Simulation summary

compound & symmetry & case & functional & remark & surface energy [J/m²] \\
\hline
La2Si2As2P3H & P21 & (101) surface & PBEsol & - & 0.70 \\
RuBeP & Pnma & (112)-oriented surface & PBEsol & perhaps lowered by a distortion & 0.69 \\
GeOS & I2$_1$2$_1$2$_1$ & (013)-oriented surface & r²SCAN & - & 0.64 \\
Ag2ZnTiSe4 & I-42m & (001) surface & r²SCAN & - & 0.27 \\
TiMoN$_2$ & P6$_3$/mmc & (10-12)-oriented surface & r²SCAN & - & 1.15 \\
Mg3N2 & R-3c & (10-14) surface & r²SCAN & - & 1.71 \\
KCu$_2$SiS$_2$F$_3$ & P-4 & (113)-oriented surface & r²SCAN & may be polar & 0.32 \\
CaSn$_4$Te$_5$ & P4/mmm & (112)-oriented surface & r2SCAN+rVV10 & - & 0.56 \\
thallium(I) nitrate-III & Pnma & (010)-oriented surface & r²SCAN & - & 0.14 \\
K$_3$Cu$_5$Se$_5$ & C222$_1$ & (100)-oriented surface & r2SCAN+rVV10 & - & 0.29 \\
Hf$_3$O & R-3c & (01-12)-oriented surface & r²SCAN & - & 2.22 \\
nitrogen trifluoride & R3m & (02-21)-oriented surface & r2SCAN+rVV10 & - & 0.08 \\
InBP2 & I-42d & (211) surface & r2SCAN+rVV10 & - & 1.16 \\
ordered CdTe$_{0.5}$S$_{0.5}$ & P-4m2 & (201)-oriented surface & r²SCAN & - & 0.39 \\
Si$_2$BP & I-42d & (112)-oriented surface & r²SCAN & - & 1.66 \\
ScZrTc$_4$ & P6$_3$mc & (21-30)-oriented surface & r²SCAN & - & 2.55 \\